First-principles data

Within HSE06 on r2SCAN geometries, an In atom (bonded to 5 O; to 4 O without the defect; 2.12 Å from the defect) at an O vacancy (charge +2; the missing O was bonded to 1 In and 2 Ga; nearest metals Ga at 2.1 Å, In at 2.1 Å, Ga at 2.6 Å, Ga at 3.0 Å and In at 3.5 Å) in amorphous In-Ga-Zn oxide (In:Ga:Zn = 1:4:1) (remark: such values missed their lab check, which had only other elements; a learned potential made the glass) is found to have a nuclear quadrupole interaction constant C_Q(¹¹⁵In) of 115 MHz.

An In atom (bonded to 5 O; 3.73 Å from the defect) at interstitial H (charge +1; as a hydroxyl; nearest metals Zn at 2.4 Å, Zn at 2.4 Å, Zn at 2.7 Å, In at 2.8 Å and Ga at 2.9 Å) in a-InGaZnO4 (low density, 5.24 g/cc) was studied in LAK on r2SCAN geometries (remark: such values missed their lab check, which had only other elements; a learned potential made the glass; includes a lasting rearrangement of the glass; the sign means little, as η is near 1), where its nuclear quadrupole interaction constant C_Q(¹¹⁵In) equals 222 MHz.

An In atom (bonded to 4 O at 2.00 to 2.13 Å) in amorphous indium zinc oxide with an atomic In:Zn ratio of 5:1 (defect-free, quenched sample 4) was studied in DFT-r2SCAN (remark: such values missed their lab check, which had only other elements; a learned potential made the glass; the sign means little, as η is near 1), where its nuclear quadrupole interaction constant C_Q(¹¹⁵In) equals -204 MHz and its EFG asymmetry parameter η equals 0.95.

Within HSE06 on r2SCAN geometries, an In atom (bonded to 5 O at 2.11 to 2.17 Å) in a-InGaZnO (In:Ga:Zn = 3:1:1) (defect-free, quenched sample 8) (remark: such values missed their lab check, which had only other elements; a learned potential made the glass; the sign means little, as η is near 1) is found to have a nuclear quadrupole interaction constant C_Q(¹¹⁵In) of -139 MHz.

An In atom (bonded to 6 O; to 5 O without the defect; 3.40 Å from the defect) at an O vacancy holding one H (charge +1; as H on metal; the missing O was bonded to 1 In and 2 Zn; nearest metals Zn at 1.9 Å, In at 1.9 Å, Zn at 2.4 Å, In at 3.4 Å and In at 3.5 Å) in amorphous indium zinc oxide with an atomic In:Zn ratio of 2:1 was studied in LAK on r2SCAN geometries (remark: such values missed their lab check, which had only other elements; a learned potential made the glass), where its nuclear quadrupole interaction constant C_Q(¹¹⁵In) equals -257 MHz.

An In atom (with a share of the trapped electrons; neighbours O at 2.20, 2.26, 2.28 and 2.36 Å; nearest metal In at 2.95 Å; 1.86 Å from the defect) at an O vacancy holding one H (charge -1; as H on metal; the missing O was bonded to 1 In, 1 Ga and 1 Zn; nearest metals In at 1.9 Å, Ga at 2.0 Å, Zn at 2.4 Å, In at 2.5 Å and Ga at 3.0 Å) in a-InGaZnO (In:Ga:Zn = 3:2:1) was studied in LAK on r2SCAN geometries (remark: such values missed their lab check, which had only other elements; a learned potential made the glass; it may ionize in a larger cell; metals trap two of the electrons, and in HSE06 such forms are almost never as stable as charge +1; includes a lasting rearrangement of the glass; the sign means little, as η is near 1), where its nuclear quadrupole interaction constant C_Q(¹¹⁵In) equals -238 MHz and its EFG asymmetry parameter η equals 0.91.

An In atom (bonded to 5 O; to 6 O without the defect; 2.05 Å from the defect) at an O vacancy (charge +2; the missing O was bonded to 1 In and 2 Ga; nearest metals In at 2.1 Å, Ga at 2.2 Å, Ga at 2.4 Å, Ga at 3.0 Å and Ga at 3.7 Å) in amorphous indium gallium oxide with an atomic In:Ga ratio of 1:2 was studied in DFT-r2SCAN (remark: such values missed their lab check, which had only other elements; a learned potential made the glass; includes a lasting rearrangement of the glass), where its nuclear quadrupole interaction constant C_Q(¹¹⁵In) equals 293 MHz and its EFG asymmetry parameter η equals 0.49.

An In atom (bonded to 5 O at 2.00 to 2.25 Å) in amorphous indium gallium oxide with an atomic In:Ga ratio of 3:1 (defect-free, quenched sample 5) was studied in HSE06 on r2SCAN geometries (remark: such values missed their lab check, which had only other elements; a learned potential made the glass), where its nuclear quadrupole interaction constant C_Q(¹¹⁵In) equals 339 MHz.

An In atom (bonded to 6 O at 2.08 to 2.39 Å) in amorphous indium gallium oxide with an atomic In:Ga ratio of 1:1 (defect-free, quenched sample 8) was studied in HSE06 on r2SCAN geometries (remark: such values missed their lab check, which had only other elements; a learned potential made the glass), where its nuclear quadrupole interaction constant C_Q(¹¹⁵In) equals 272 MHz.

Within HSE06 on r2SCAN geometries, an In atom (neighbours O at 2.03, 2.07, 2.08 and 2.11 Å; nearest metal Ga at 3.32 Å; 2.54 Å from the defect) at interstitial H (charge +1; as a hydroxyl; nearest metals In at 2.5 Å, In at 2.5 Å, In at 2.7 Å, Zn at 3.0 Å and In at 3.3 Å) in a-InGaZnO (In:Ga:Zn = 2:1:2) (remark: such values missed their lab check, which had only other elements; a learned potential made the glass) is found to have a nuclear quadrupole interaction constant C_Q(¹¹⁵In) of 234 MHz and an EFG asymmetry parameter η of 0.37.

Within DFT-r2SCAN, an In atom (bonded to 4 O and 1 H; to 5 O without the defect; 1.97 Å from the defect) at an O vacancy holding one H (charge -1; as H on metal; the missing O was bonded to 2 In and 1 Ga; nearest metals Ga at 1.9 Å, In at 2.2 Å, In at 2.3 Å, In at 3.0 Å and In at 3.6 Å) in amorphous indium gallium oxide with an atomic In:Ga ratio of 2:1 (remark: such values missed their lab check, which had only other elements; a learned potential made the glass; it may ionize in a larger cell; metals trap two of the electrons, and in HSE06 such forms are almost never as stable as charge +1; includes a lasting rearrangement of the glass) is found to have a nuclear quadrupole interaction constant C_Q(¹¹⁵In) of -177 MHz and an EFG asymmetry parameter η of 0.72.

An In atom (bonded to 6 O; 3.83 Å from the defect) at an O vacancy (charge 0; the missing O was bonded to 2 In and 1 Zn; nearest metals In at 1.8 Å, Zn at 2.0 Å, In at 2.1 Å, In at 3.5 Å and Ga at 3.5 Å) in amorphous In-Ga-Zn oxide (In:Ga:Zn = 4:2:3) was studied in DFT-r2SCAN (remark: such values missed their lab check, which had only other elements; a learned potential made the glass; the sign means little, as η is near 1), where its nuclear quadrupole interaction constant C_Q(¹¹⁵In) equals -82 MHz and its EFG asymmetry parameter η equals 0.96.

An In atom (neighbours O at 2.07, 2.15, 2.18 and 2.19 Å; H at 1.82 Å; nearest metal Zn at 2.88 Å; 1.82 Å from the defect) at an O vacancy holding one H (charge -1; as H on metal; the missing O was bonded to 3 In; nearest metals In at 1.4 Å, In at 2.2 Å, In at 2.6 Å, In at 3.6 Å and Ga at 3.8 Å) in a-InGaZnO (In:Ga:Zn = 4:1:1) was studied in DFT-r2SCAN (remark: such values missed their lab check, which had only other elements; a learned potential made the glass; metals trap two of the electrons, and in HSE06 such forms are almost never as stable as charge +1; includes a lasting rearrangement of the glass), where its nuclear quadrupole interaction constant C_Q(¹¹⁵In) equals 346 MHz and its EFG asymmetry parameter η equals 0.28.

Within LAK on r2SCAN geometries, an In atom (with a share of the trapped electrons; neighbours O at 2.13, 2.16 and 2.18 Å; nearest metal Zn at 2.53 Å; 2.2 Å from the defect) at an O vacancy holding one H (charge -1; as H on metal; the missing O was bonded to 2 In and 2 Zn; nearest metals Zn at 2.1 Å, In at 2.2 Å, In at 2.3 Å, Zn at 2.8 Å and Zn at 3.0 Å) in amorphous indium zinc oxide with an atomic In:Zn ratio of 1:3 (remark: such values missed their lab check, which had only other elements; a learned potential made the glass; it may ionize in a larger cell; metals trap two of the electrons, and in HSE06 such forms are almost never as stable as charge +1) is found to have a nuclear quadrupole interaction constant C_Q(¹¹⁵In) of -410 MHz and an EFG asymmetry parameter η of 0.40.

Within DFT-r2SCAN, an In atom (bonded to 5 O at 2.05 to 2.26 Å) in amorphous In-Ga-Zn oxide (In:Ga:Zn = 5:1:3) (defect-free, quenched sample 5) (remark: such values missed their lab check, which had only other elements; a learned potential made the glass) is found to have a nuclear quadrupole interaction constant C_Q(¹¹⁵In) of 132 MHz and an EFG asymmetry parameter η of 0.59.

An In atom (bonded to 4 O at 2.03 to 2.12 Å) in amorphous In-Ga-Zn oxide (In:Ga:Zn = 10:1:1) (defect-free, quenched sample 6) was studied in HSE06 on r2SCAN geometries (remark: such values missed their lab check, which had only other elements; a learned potential made the glass), where its nuclear quadrupole interaction constant C_Q(¹¹⁵In) equals -246 MHz.